According to GGA-PBEsol, YWO4 (Cmmm, #65) ((010)-plane biaxial strain: +3%) has a V/N of 13.4 Å³/atom.